Simulation summary

[MACE-MPA-0 (machine-learned potential)] SrCaTiPtO6 (I-4) (remark: doubtful: the cell and its end members may not have kept one structure): formation energy referenced to the I4/m phases of Sr2TiPtO6 and Ca2TiPtO6 = 3.829 meV per atom